Simulation summary

At the DFT-r2SCAN level, FeTaZr (Imma, #74) shows a bulk modulus of 148 GPa. According to DFT-r2SCAN, V5Ni4Pd (P4/mmm) has a bulk modulus of 198 GPa. According to DFT-r2SCAN, LaNi2Sn (Pmma, #51) has a bulk modulus of 77 GPa. According to DFT-r2SCAN, S8V9 (P1, #1) has a bulk modulus of 65 GPa. According to DFT-r2SCAN, NiSi3Y2 (P6/mmm, #191) has a bulk modulus of 111 GPa. At the DFT-r2SCAN level, F6GaZn (R-3, #148) shows a bulk modulus of 39 GPa. According to r²SCAN+U, F7Na2NiV (Imma, #74) has a bulk modulus of 65 GPa. At the DFT-r2SCAN level, AgErGe (P-62m, #189) shows a bulk modulus of 96 GPa.